Calculated properties

formula & space group & case & method & remark & result \\
\hline
ZrLa$_3$Sb$_5$ & P6$_3$/mcm, No. 193 & neutral Sb vacancy defect (v$_{Sb}$) (7-fold site), periodic cell with 36 atoms & DFT (LDA) & - & electronic DOS in a window of about ±0.4 eV centered on the Fermi energy 0.349 states/eV per atom \\
VCoSrBaO$_6$ & F$\bar{4}$3m, No. 216 & - & SG4 & - & arithmetic mean of the Voigt and Reuss shear moduli 105.2 GPa; Young's modulus (Voigt–Reuss–Hill average) 264.8 GPa; Γ-point frequency of the computational cell's topmost phonon branch 715.6 cm^-1; ν$_H$ 0.259; polycrystalline longitudinal sound velocity 7.095 km s⁻¹; S-wave velocity of the polycrystalline material 4.045 km s⁻¹ \\
Y$_2$H$_2$ClI$_3$ & P3m1, No. 156 & neutral Y vacancy defect (v$_{Y}$) (site 1 of 2), 32-atom supercell, elemental reference states & MS1 & doubtful: it includes the strain energy of another functional's geometry & formation energy E$_f$ 9.07 eV \\
TiSrF$_5$ & C2/c, No. 15 & neutral F interstitial (F$_{i}$), 28-atom supercell, elemental reference states & mBEEF & doubtful: it includes the strain energy of another functional's geometry & formation energy E$_f$ -3.35 eV \\
AlRh$_3$Ca$_2$Si$_4$ & P$\bar{4}$m2, No. 115 & - & optPBE-vdW & - & electronic DOS in a window of about ±0.4 eV centered on the Fermi energy 0.508 states/eV per atom \\
Al3P2As & Pm & neutral As vacancy (site 1 of 2), 48-atom cell, from the pure elements & DFT-PBEsol & - & formation energy E$_f$ 3.78 eV \\
NbTi$_2$CN$_2$ & I4/mmm, No. 139 & - & OFR2 & - & electronic DOS in a window of about ±0.4 eV centered on the Fermi energy 0.385 states/eV per atom \\
MgCdS2 & Pmc21 & (110) surface, 14.1 Å film & DFT-r2SCAN & - & electron affinity χ 3.74 eV \\